bare Mo(110) versus bare amorphous HfO2, initial uptake of MoO2Cl2 with no inhibitor, under 10 Pa of precursor by transition-state theory on r2SCAN+rVV10 (no better than guessing on published processes) (remark: this method missed its lab check on sticking probabilities; first steps on ideal surfaces, not a film's selectivity; one patch of a glass that a learned potential made; this approach missed its lab check on selectivity; uptake on Mo(110) may be too high; uptake on bare HfO2 may be too high) → log10 of the uptake rate on Mo(110) over that on bare HfO2 (250 °C) 0.0, log10 of the uptake rate on Mo(110) over that on bare HfO2 (400 °C) 0.0, log10 of the uptake rate on Mo(110) over that on bare HfO2 (550 °C) 0.0